DFT results

formula; space group; case; theory; result
tetragonal MgZr₂Ga₉; P4/mmm, no. 123; -; DFT-r2SCAN; (ρλ)_max (worst transport axis) 12.9 ×10⁻¹⁶ Ω m²
YScSb; P4/nmm; 121Sb Mössbauer spectrum; DFT-r2SCAN; "chemical isomer shift of antimony with respect to InSb 2.02 mm/s; quadrupolar coupling constant at the Sb nucleus -1.33 mm/s; electric field gradient V_zz at Sb 3.03 ×10²¹ V/m²; asymmetry parameter η of the Sb EFG tensor 0.00"
orthorhombic Ca₄Ag₃Zn; Pmm2, no. 25; -; DFT-r2SCAN; "Re(ε) at 633 nm -10; absorptive part ε_2 of the complex permittivity for 633 nm light 10"
RbNa2BS3; Pmmn; -; r2SCAN+rVV10; "magnitude of the Na quadrupole coupling constant 1.88 MHz; highest pure quadrupole resonance frequency of sodium 0.940 MHz; electric field gradient V_zz at B 2.40 ×10²¹ V/m²; asymmetry parameter η of the B EFG tensor 0.05; magnitude of the B quadrupole coupling constant 2.36 MHz; highest pure quadrupole resonance frequency of boron 1.18 MHz"
tetragonal SrSeO₄ (strontium selenate); I4₁/amd, no. 141; -; DFT-r2SCAN; "hydrostatic pressure coefficient of the energy gap 53.2 meV/GPa; computed band-gap deformation potential dE_g/d ln V -3.41 eV; computed derivative of the smallest direct gap with respect to ln V -3.41 eV; incompressibility K 64.0 GPa"
tetragonal Ni₅GaB; P4/mmm, no. 123; -; DFT-r2SCAN; "Re(ε) at 633 nm -7.4; absorptive part ε_2 of the complex permittivity for 633 nm light 27"
tetragonal YPt₂Si₂; I4/mmm, no. 139; -; DFT-r2SCAN; average volume per atom 17 Å^3/atom
Sr3LaRhO6; R-3c; -; r2SCAN shifted to the HSE06 gap; "direct absorption onset at α = 1 μm⁻¹ 3.87 eV; computed E_onset − E_g 0.13 eV; direct absorption onset at α = 10 μm⁻¹ 4.17 eV; optical absorption coefficient for vertical transitions at a wavelength of 589 nm 0.00 per μm; photovoltaic efficiency limit of a 0.5 μm film from direct optical transitions 0.1 %"
tetragonal Sc₃Ni₂Ru; P4/mmm, no. 123; -; DFT-r2SCAN; "Sc–Ni nearest-neighbor distance 2.71 Å; Sc–Ru nearest-neighbor distance 2.74 Å"
3R-La₂Ni₇; -; -; DFT-r2SCAN; B_0 131 GPa
tetragonal BaPbO3; I4/mcm; -; DFT-r2SCAN; "Pb–O nearest-neighbor distance 2.17 Å; Ba–O nearest-neighbor distance 2.77 Å"
SrGa4Al2; Immm; -; DFT-r2SCAN; heat of formation -0.3 eV atom⁻¹